Task: estimate the LDA result for the (110) surface of zinc-blende CdS (F-43m) (4.2 Å film) (remark: doubtful: it includes the strain energy of another functional's geometry).
Answer: surface energy 0.43 J/m^2

Q: What does PBE give for the HgMn2S3(100) surface (Imm2) (6.1-Å-thick slab)?
A: The surface energy is 0.40 J/m^2.

Q: What does LDA give for the (100) surface of Na2CdSnTe4 (I-42m) (8.2 Å film) (remark: doubtful: it includes the strain energy of another functional's geometry)?
A: The surface energy is 0.31 J/m^2.

Task: estimate the PBE+rVV10L result for the PdFeZrSi2(100) surface (I-4m2) (5.8-Å-thick slab) (remark: doubtful: it includes the strain energy of another functional's geometry).
Answer: surface energy 2.38 J/m^2

Task: estimate the RPBE result for the WP2(010) surface (Cmc21) (5.6-Å-thick slab) (remark: doubtful: it includes the strain energy of another functional's geometry).
Answer: surface energy 1.18 J/m^2

Task: estimate the PET-OMat-S (machine-learned potential) result for the CuCoTi2(010) surface (P21/m) (6.0-Å-thick slab).
Answer: surface energy 1.66 J/m^2

When MgO (Fm-3m) is measured, the mean surface energy is 1 J/m² (298 K, in vacuum).
Q: What does rSCAN give for the h-MgO(10-10) surface (P63/mmc) (15.2-Å-thick slab) (remark: doubtful: it includes the strain energy of another functional's geometry)?
A: The surface energy is 1.25 J/m^2.

Task: estimate the LDA result for the ordered Sc0.6In0.2Al0.2N(110) surface (I4mm) (6.6-Å-thick slab).
Answer: surface energy 1.23 J/m^2

Q: What does PBEsol give for the WGeSi(110) surface (I4mm) (18.4-Å-thick slab)?
A: The surface energy is 2.25 J/m^2.

Task: estimate the MEAM (force field) result for the CuPd3(100) surface (I4/mmm) (5.7-Å-thick slab).
Answer: surface energy 1.66 J/m^2

Q: What does PBEsol give for the NbNO(110) surface (I41md) (7.0-Å-thick slab) (remark: doubtful: it includes the strain energy of another functional's geometry)?
A: The surface energy is 1.50 J/m^2.

Task: estimate the Tersoff (force field) result for the Si2C(100) surface (Imm2) (6.5-Å-thick slab).
Answer: surface energy 1.65 J/m^2